Calculated properties

At the DFT (r2SCAN) level, the (10-10) surface of Hf2AlC MAX phase (P63/mmc) shows a work function of 3.9 eV.